* α-AlF3(01-12), five-coordinated site, ligand transfer F* + AlCl(CH3)2 → Cl* + AlF(CH3)2, which hands Cl to a top Al atom (originally bonded to 5 F; already with 1 Cl in place of as many F), surface unit cell of 1.92 nm²: r2SCAN+rVV10 (remark: other bonds change too; the saddle covers only part of the step; the saddle may be that of another motion) r(Cl-Al) at the TS, bond formed 2.75 angstrom, r(Al-F) at the TS, bond formed 3.72 angstrom, Al-Cl separation at the saddle point (bond broken in the reaction) 2.19 angstrom, lower limit of the imaginary vibrational frequency at the transition state 50 cm^-1